## gallium nitride, lithium substitutional on gallium adjacent to a beryllium interstitial defect (Li_{Ga}–Be_{i}), total spin moment of 1 μB in the +1 charge state and 0 μB in the 0 charge state
HSE06 + one-dimensional multiphonon theory results
remark: it has rearranged away from the named sites; the same atoms are lower as another defect; such values missed their lab check badly, and real capture can be far faster
direct multiphonon capture cross-section at 150 K (hole capture at charge 0): 1e-14 cm²

## silicon, arsenic substitutional adjacent to a platinum substitutional (As_{Si}–Pt_{Si}), total spin moment of 0 μB in the +1 charge state and 1 μB in the 0 charge state
HSE06 + one-dimensional multiphonon theory results
remark: from an extrapolated curve; other routes probably dominate; such values missed their lab check badly, and real capture can be far faster
direct multiphonon capture cross-section at 150 K (hole capture at charge 0): 3.8e-22 cm²
direct multiphonon capture cross-section at 450 K (hole capture at charge 0): 1.1e-18 cm²
direct multiphonon capture coefficient at 300 K (hole capture at charge 0): 8.6e-13 cm³/s
activation energy of the capture cross-section near 300 K (hole capture at charge 0): 0.20 eV

## c-indium oxide, gallium substitutional on indium adjacent to the indium vacancy (Ga_{In}–V_{In}), first In site 6-coordinate by O, mean 2.19 Å, second In site 6-coordinate by O, mean 2.19 Å, spin-only moments 1 μB (charge 0) and 0 μB (charge -1)
HSE06 + one-dimensional multiphonon theory results
remark: a lower electronic state was found; the host also self-traps holes; from an extrapolated curve; other routes probably dominate; such values missed their lab check badly, and real capture can be far faster
direct multiphonon capture cross-section at 150 K (hole capture at charge -1): 1.6e-15 cm²